Simulation summary

compound & system & method & remark & quadrupole coupling C_Q of ¹⁷O [MHz] \\
\hline
underdense amorphous InGaZnO4 of density 5.24 g/cm³ & O atom (bonded to 1 Ga and 2 Zn; 3.46 Å from the defect) at interstitial H (charge +1; as a hydroxyl; nearest metals Ga at 2.4 Å, Zn at 2.5 Å, Ga at 2.7 Å, Ga at 3.4 Å and Zn at 3.5 Å) & LAK on r2SCAN geometries & such values missed their lab check; a learned potential made the glass & 4.75 \\